| crystal | space group | case | functional | remark | charge-state transition level (2+/1+) referenced to the VBM [eV] |
|---|---|---|---|---|---|
| Al7InN8 | No. 8 | substitutional Ta on the Al site (Ta_Al), ordered-alloy cell, site 4b, N coordination number 4, mean interatomic distance to these N atoms 1.90 Å | G₀W₀@r2SCAN + r2SCAN relaxation energies | spin-orbit coupling matters here, and is left out; less sure for a partly filled d or f shell; the host's gap may be too narrow; not converged with the cell's size; not checked against measurements | 3.38 |